Calculations on the reaction Si2H6(g) → SiH3* + SiH3* (dissociative adsorption; SiH3 goes to the As atom and SiH3 to the Si atom) at the two atoms of one dimer (bare Si and bare As) on otherwise H-covered Si(001)-2×1 (2.36 nm² cell) with r²SCAN+rVV10 yield a new Si-As bond length in the product of 2.36 Å and a Si-Si bond length of the newly formed bond in the product of 2.34 Å.